Computed values

Crystal, Space group, Case, Method, Remark, Result
"initially bare Cu(110), after adsorbing 11.2 O per nm²", -, "reaction 1/2 O2(g) → O(surface), 0.72 nm² cell", r2SCAN+rVV10, "this method missed its lab check; a rebuilt layer, which a real surface needn't reach; r2SCAN+rVV10's magnetism here may be an artefact", "avg. reaction energy, zero to current coverage -1.87 eV; mean reaction energy between 8.4 nm⁻² and this coverage -1.21 eV"
splitting of a free CoCl3 molecule into neutral CoCl2 and Cl fragments, -, -, CCSD(T)//ωB97X-D3(BJ), not checked against measurements, 0 K bond dissociation energy 1.82 eV
gas-phase reaction In(iPr-amd) + H2O → In(OH) + HiPr-amd, -, "iPr-amd: N,N'-diisopropylacetamidinato", CCSD(T)//PBE0-D3(BJ), not checked against measurements, ΔrH(298 K) 24.6 kJ mol⁻¹
PdIrB, "Fdd2, No. 43", "at the r2SCAN equilibrium geometry, lattice constants ordered c < a < b", PBEsol + Boltzmann transport with a constant mean free path, not checked against measurements, "relative resistivity change in a transverse magnetic field (orbital effect, averaged over three axes, B times mean free path of 100 T nm) 1.7 %; relative resistivity change in a transverse magnetic field (orbital effect, averaged over three axes, B times mean free path of 1000 T nm) 49 %; ordinary (orbital) longitudinal magnetoresistance averaged over three axes at a field–mean-free-path product of 100 T nm 0.98 %; ordinary (orbital) longitudinal magnetoresistance averaged over three axes at a field–mean-free-path product of 1000 T nm 22 %"
(-103) twinning interface in monoclinic HfO2, -, -, r²SCAN, not checked against measurements; a lower structure may exist; may depend on the cell's size, σGB (grain boundary energy) 1.558 J/m²; excess volume per unit area 0.63 Å
"clean Si0.5Ge0.5(001)-(2×1), coherently strained to the Si lattice constant (−2.0%)", -, "reaction C (adatom) + Si (top layer) → C (top layer) + Si (adatom) (an adatom's exchange into the top layer), 2.36 nm² slab cell", r2SCAN+rVV10, not checked against measurements; one random arrangement of the alloy, ΔrE -0.23 eV
hydrogenated amorphous carbon with 36 atomic percent hydrogen (simulated as C96H54), -, "reaction C=C + HF → C(F)-CH of one molecule with one C=C bond, typical-bond average, N = 3", r2SCAN+rVV10, this method missed its lab check on reaction energies; the glass is a bond-switching model, overall reaction energy from the free gas molecule and guest-free glass to the product (negative if downhill) 0.10 eV
"p(2×2)-O/Ir(111) (0.25 ML, fcc hollow)", -, "surface Ir atom (bonded to 9 Ir, and to Xe of the adsorbate; 1.2 Å below the adsorbate-free surface's top heavy atom) beside reacted XeF2 (split into Xe (on Ir) and 2 × F (on Ir)), surface coverage 0.98 nm⁻²", r2SCAN+rVV10, other products may be lower, d_min(Ir–Ir) 2.70 Å; maximum bond distance r_max(Ir–Ir) 2.72 Å; bond length between surface Ir and adsorbate Xe 3.05 Å
bcc W Σ5 (210)[001] symmetrical tilt grain boundary with Si impurity, -, "one W atom replaced by solute per 0.90 nm² of GB, 1.0 Å from the boundary plane", r²SCAN, this method missed its lab check, energy of the segregated solute minus that of the solute on a substitutional site in bulk W -0.88 eV
YF3(010), -, "ligand transfer F* + Hacac → acac* + HF, which hands acac to a top Y atom (originally bonded to 8 F), 1.66 nm² cell", r2SCAN+rVV10, -, QTAIM charge of the reacting F atom in the transition state -0.80 e; QTAIM charge of the reacting H atom in the transition state 0.69 e; QTAIM charge of the reacting O atom in the transition state -1.28 e
Al(C2H5)(acac)* on Al–Co-terminated CoAl(110), -, acac: acetylacetonate, rev-vdW-DF2, this method missed its lab check; the program warned about an electronic state, "formation energy relative to Al(s), CH4(g), H2O(g) and H2(g) 2.75 eV"
AlN, F-43m, "Mn on Al's site at the intrinsic stacking fault on (111), charge -1", r²SCAN, -, "Bader charge of Mn at the site nearest the fault plane 1.29 e; d_min(Mn–X) at the site nearest the fault plane, X = any neighboring atom 2.041 Å; net atomic charge of Mn from Bader analysis, far from the fault 1.27 e; nearest-neighbor distance of Mn far from the fault 2.042 Å"